First-principles data

| crystal | space group | system | functional | remark | result |
|---|---|---|---|---|---|
| the reaction SiH2I2* → SiHI2* + H* on Ru/Si-terminated CsCl-type RuSi(110) precovered with 7.2 Cl per nm² | - | 0.97 nm² cell | harmonic transition-state theory on r2SCAN+rVV10//rev-vdW-DF2 | the same calculation in rev-vdW-DF2 missed its lab check on clean surfaces' barriers; the layer rearranges into a higher form than its reference, and a lower one may exist; an adsorbed state may be short-lived; the surface itself rearranges | log10 of the forward rate constant in s⁻¹ (200 °C) 2.7; log10 of the forward rate constant in s⁻¹ (300 °C) 4.4; log10 of the forward rate constant in s⁻¹ (400 °C) 5.7 |
| amorphous Ga2O3 | - | Ga atom (bonded to 4 O at 1.83 to 1.86 Å), defect-free, quenched sample 7 | r2SCAN with semicore states | such values missed their lab check; a learned potential made the glass | quadrupole coupling C_Q of ⁷¹Ga 15.8 MHz |
| Si-Si oxidation step for SiGe in aqueous H2O2 (cluster model: SiF3-Si(SiH3)2GeH3) | - | 3 extra explicit H2O, [etchant] = 1 M, multistep oxidation pathway | PBE0-D3(BJ)/SMD//B3LYP-D4 | this method missed its lab check | Gibbs energy of the reactant complex relative to the separated reactants (25 °C) 32.1 kJ/mol; Gibbs energy of the first transition state relative to the separated reactants (Si-O forms and H transfer, 25 °C) 32.4 kJ/mol; Gibbs energy of the intermediate relative to the separated reactants (adduct, 25 °C) 27.3 kJ/mol; Gibbs energy of the second transition state relative to the separated reactants (Si-O forms, Si-Si breaks, O-O breaks and H transfer, 25 °C) 42.2 kJ/mol; Gibbs energy of the product complex relative to the separated reactants (25 °C) -467.1 kJ/mol |
| zinc-blende InP | F-43m | O on P's site next to O on P's site, charge +1, spin 1/2, about Cs symmetry, nucleus: O with 3 In at 2.21 Å, part of the defect, 3.05 Å from the atom with the most spin | r2SCAN on HSE06 geometries | this charge is never the stable one | quadrupole coupling eQVzz/h of ¹⁷O 4.75 MHz; net spin on the atom (in its Voronoi cell) 0.057 electrons |
| extra cobalt atom in compacted amorphous SiO2 | - | average of the lowest-energy sites of the cells | HSE06 on r2SCAN geometries | not checked against measurements; the glass is a bond-switching model; charge or spin leaves the guest in some cells; an electronic state is unsure; inside a band | transition level above valence band (+3/+2) -0.77 eV |
| Ta3N5 | Cmcm | vanadium (V, which isn't a vacancy) on Ta's site, on the 8f site with 6 N neighbours at a mean 2.09 Å | r2SCAN with HSE06 band edges | this method missed its lab check on levels | zero phonon line (electron capture at charge +4) 1.34 eV; relaxation energy (electron capture at charge +4) 0.59 eV; mean phonon energy (electron capture at charge +4) 60 meV; classical barrier to nonradiative capture (electron capture at charge +4) 0.24 eV; emission width at 300 K (electron capture at charge +4) 0.49 eV |
| TiC (titanium(IV) carbide) | No. 225 | vacancy-mediated migration of Ca, replacing titanium, with a titanium-site vacancy as its partner | optB86b-vdW on r2SCAN geometries | the same calculation in r2SCAN missed its lab check; an upper bound; a lower path may be missing | activation energy of diffusion at a fixed vacancy concentration 2.88 eV |
| Ir atom inserted into amorphous ZrSiO4 | - | average of the lowest-energy sites of the cells | DD-PBE0 on r2SCAN geometries | not checked against measurements; a learned potential made the glass | transition level above valence band (+3/+2) 2.78 eV; transition level above valence band (+2/+1) 3.14 eV; transition level above valence band (+1/0) 4.53 eV; transition level above valence band (0/-1) 4.61 eV |
| clean rutile GeO2(110) | - | ordered monolayer of the amine C6H7N (R-NH2 → RNH2*, R = phenyl), 2.8 molecules per square nanometre, with 1 in the computational cell | rev-vdW-DF2 | not checked against measurements; sensitive to the slab's thickness | reaction energy per molecule (from the uncoated surface and the gas, negative if favourable) -1.92 eV; reaction energy per area (from the uncoated surface and the gas, negative if favourable) -5.4 eV/nm² |
| θ-aluminum(III) oxide | No. 12 | defect pair of a Ga substitutional on Al and an Al monovacancy (Ga_Al–V_Al), -2 charge state, spin-1/2, at Al sites with 4 and 4 O neighbors at average distances of 1.77 and 1.77 Å respectively, near-C1 symmetry | HSE06 | - | net spin on all the Al atoms -0.01 electrons; net spin on all the Ga atoms 0.00 electrons; net spin on all the O atoms 1.01 electrons |
| Ge dangling bond (backed by three O) with added OH near the interface of GeO2 on Ge(001) | - | 3.6 Å into the a-GeO2 from interface 2 | HSE06 | one site in one model; a nearby site is lower; a lower state of another sort isn't counted; the site was built around H, so may be tight; a lower structure may be missing; not checked against measurements | passivation reaction energy (negative if exothermic) exchanging atoms with O2 molecules and H2 molecules (Fermi level at mid-gap of Ge) -3.90 eV; passivation reaction energy (negative if exothermic) from H2O, releasing 1/2 H2 (Fermi level at mid-gap of Ge) -1.29 eV |
| Mg-Si co-doped wurtzite AlN with 16.7% Mg and 16.7% Si on the cation sites | - | film orientation (0001), biaxial strain +3%, one Al32Mg8Si8N48 SQS, switching path: uniform, via layered hexagonal | r2SCAN | not checked against measurements | switching barrier 245.2 meV per formula unit; energy of the reversed state relative to the start, with the dopants left in place 1.3 meV per formula unit; spontaneous polarization (half the charge switched along c) 120.5 μC/cm² |
| monoclinic Ga2O3 (β phase, C2/m) with a substitutional Ti density of 6.3×10²⁰/cm³ (1.67% of the Ga lattice sites) | - | uncharged dopants in a regular array, each next to 6 oxygen atoms, r2SCAN lattice as before doping, SOC ignored | LAK on r2SCAN geometries | not checked against measurements; dopant states pin the Fermi level, so the carrier count is an estimate | mean energy of the second-lowest minority-spin Ti d level in the conduction band (above the valence band edge) 6.02 eV; bottom of the second-lowest minority-spin Ti d level in the conduction band (above the valence band edge) 5.94 eV; top of the second-lowest minority-spin Ti d level in the conduction band (above the valence band edge) 6.10 eV; filling of the second-lowest minority-spin Ti d level in the conduction band 0.0 %; share on Ti of the second-lowest minority-spin Ti d level in the conduction band 62 % |
| F–Si(100)(2×1) with one Si–F bond per dimer atom | - | surface F atom (bonded to Si, and to Ti of the adsorbate; 0.1 Å above the adsorbate-free surface's top heavy atom) beside intact adsorbed Ti(NMe2)4, coverage = 0.85/nm2 | HSE06 ΔSCF on r2SCAN+rVV10 geometries | its lab check passed, but had no case like this; partly dissociated, with a bond stretched by over 18%; at best metastable, as a reacted form is lower | core-level F 1s binding energy (from the vacuum level of the adsorbate-free surface, calibrated to one measured line) 690.73 eV |
| acetic acid adsorbed on β-Si3N4(0001) with 6.0 Si-H and 6.0 NH per nm² | - | molecularly adsorbed at 0.67 per nm² | HSE06-D3//r2SCAN+rVV10 | not checked against measurements | adsorption energy (negative if bound) -0.56 eV |
| InMe3 adsorbed on fluorinated hexagonal La2O3(0001), with 15.0 F per nm² | - | coverage 0.83 per nm², intact | r2SCAN+rVV10 | not checked against measurements; one of several forms of this termination; the surface is metastable, as it has a lower form | adsorption energy (negative if bound) -1.10 eV |
| gas-phase ion-pair formation e⁻ + SeCl(OSiMe3) → Se(OSiMe3)⁺ + Cl⁻ + e⁻ | - | - | r2SCAN-D4//ωB97X-D3(BJ) | not checked against measurements | thermochemical threshold energy at 0 K 7.04 eV |
| amorphous In-Ga-Zn oxide (In:Ga:Zn = 2:1:1) | - | O atom (bonded to 2 In and 1 Ga; 3.51 Å from the defect) at an O vacancy with one H 2.3 Å away (charge -1; as H on metal; the missing O was bonded to 1 In and 2 Ga; the metals nearest to the vacant site are Ga at 1.7 Å, In at 1.7 Å, Ga at 2.2 Å, Zn at 3.2 Å and In at 3.2 Å) | r2SCAN | not checked against measurements; a learned potential made the glass; it may ionize in a larger cell; metals trap two of the electrons, and in HSE06 such forms are almost never as stable as charge +1; without the cell's charged background, about 0.2 eV higher per unit of positive charge; with the core hole its sign may differ | initial-state O 1s binding-energy shift (relative to its element's mean in the defect-free film) 0.28 eV; initial-state O 1s binding-energy shift (relative to the same atom without the defect) -0.10 eV |
| pristine Mo(110) | - | band of the bend of CH bonded to two C and Ru (mixed with the bend of CH bonded to two C and two Mo; the 6th highest in wavenumber of 6 such; 4 modes per cell) at the reacting site after the step RuCp2 → Ru(C5H5)* + C5H5*, 1.1 nm² per periodic cell | PBEsol | such values missed their lab check in r2SCAN+rVV10; the product may have lower forms | harmonic wavenumber (intensity-weighted mean) 761 cm-1 |
| Ga-Y co-doped wurtzite AlN with 12.5% Ga and 12.5% Y on the cation sites | - | zero stress, single Al36Ga6Y6N48 SQS, lowest-energy unconstrained switching path found, 48 f.u. reversed | HSE06 on r2SCAN+rVV10 geometries | - | calculated band gap (at the transition state) 4.02 eV |
| hexagonal gallium mononitride | - | defect pair of a Ca substitutional on Ga and a P substitutional on N (Ca_Ga–P_N), spin state with total moment 1 μB for defect charge +2 and 0 μB for defect charge +1, metastable form of the defect at charge +1 | HSE06 | it has rearranged away from the named sites; one charge is never the lowest (negative U); such values missed their lab check | relaxation energy (charge +2, from the geometry of charge +1) 0.69 eV; Huang Rhys factor (charge +2, from the geometry of charge +1) 23; effective phonon energy (charge +2, along the +2/+1 configuration coordinate) 26 meV; relaxation energy (charge +1, from the geometry of charge +2) 0.76 eV; Huang Rhys factor (charge +1, from the geometry of charge +2) 25; effective phonon energy (charge +1, along the +2/+1 configuration coordinate) 26 meV |
| bare W(110) surface | - | C atom (bonded to 2 H and 2 C, and to W of the surface) of intact adsorbed butanal, coverage = 0.88/nm2 | r2SCAN on r2SCAN+rVV10 geometries | - | Bader charge of C (ground state) 0.00 e; Bader charge of C (with the core hole, counting its charge) -1.08 e; adsorbate's gain of Bader electrons with the core hole (which overstates the charge transfer) 0.54 |
| luzonite Ga0.75Al0.25As | - | Cu substitutional on Ga (Cu_Ga), ordered alloy | DD-RSH-CAM | this method missed its lab check | highest stable charge 0.00 e; lowest stable charge -2 e |
| (2×2)-O_fcc/Pt(111) at θ_O = 0.25 | - | C atom (in C9H9O3Ru; bonded to O and Ru, and to Pt of the surface; C-O 1.17 Å, C-Ru 2.18 Å, C-surface Pt 2.02 Å) of the adsorbed product of the step Ru(dmbd)(CO)3 → C9H9O3Ru* + H* (Ru(dmbd)(CO)3 dissociates at a C-H bond of one of the diene's methyls; dmbd = 2,3-dimethylbutadiene), coverage = 0.94/nm2 | RPBE ΔSCF on r2SCAN+rVV10 geometries | not checked against measurements; the program warned about the relaxation's electronic state; the product may have lower forms | core-level C 1s binding-energy shift (relative to C bonded to O and Ru in gaseous Ru(dmbd)(CO)3, after adding the adsorbate-free surface's work function) -1.70 eV |